Calculations on a neutral Al vacancy (site 1 of 4) in In2Al4N3P3 [P1] (24-atom cell, from the pure elements) with PET-OMAD-S (machine-learned potential) yield a formation enthalpy of 0.54 eV. Calculations on Hf₂SSe₂Te [Pm] with HSE06+D3(BJ) yield a calculated band gap of 0.39 eV. With PET-OMat-S (machine-learned potential), we obtain for TaNi₂Al₃ intermetallic [P4/mmm] a G_H of 75.22 GPa, a VRH Young's modulus of 194.9 GPa, an elastic stiffness c11 of 245.3 GPa, an elastic stiffness c12 of 95.44 GPa, an elastic stiffness c13 of 138.8 GPa and an elastic stiffness c33 of 192.7 GPa. Calculations on the neutral chlorine vacancy (site 1 of 2) in K₂TlSbCl₆ [R3] (30-atom cell) with BLYP (remark: doubtful) yield a calculated largest energy gap near the Fermi level of 1.389 eV. With GGA-PBEsol, we obtain for sulfur replacing oxygen (next to 2 Ge) in GdMnGe₂O₇ [Cmme] (1 in 28) a total magnetization of the cell of 44 μ_B and a largest local magnetic moment (spin contribution) of 6.876 μ_B. With rVV10, we obtain for BaTeSe₂(001) surface [C2/c] (10.8 Å film) an electron affinity of 4.31 eV. With BLYP, we obtain for the neutral cadmium vacancy (site 1 of 2) in yttrium cadmium bismuth oxide (YCd₂BiO₆) [R3] (40-atom cell, from the pure elements) (remark: doubtful: it includes the strain energy of another functional's geometry) a formation enthalpy of 4.74 eV. With SOGGA, we obtain for the (101) surface of WAl intermetallic [P4/nmm] (11.3 Å film) a density of electronic states g(E) within roughly 0.2 eV on either side of the Fermi level of 0.471 states/eV per atom. With GGA-PBEsol, we obtain for the (110) surface of Hf4CN [I41md] (5.3 Å film) a surface energy per unit area of 2.66 J/m². With HSE, we obtain for Hf substituting for Ga in spinel ZnGa2O4 [Fd-3m] (1 in 8) a substitution energy of -1.58 eV. With GGA-PBEsol, we obtain for Mg substituting for Al in AgAlSSe [I212121] (1 in 8) (remark: doubtful) a total magnetization of the cell of 0.330 μ_B and a largest local magnetic moment (spin contribution) of 0.046 μ_B. With HSE, we obtain for silicon replacing sulfur (site 7 of 7) in Ag₄CdGe₂S₇ [Cc] (1 in 14) a doped-site bond distance d_avg, averaged over the 4 nearest neighbours of 2.430 angstrom and a per-atom volume change ΔV/V_0 of -0.061 %.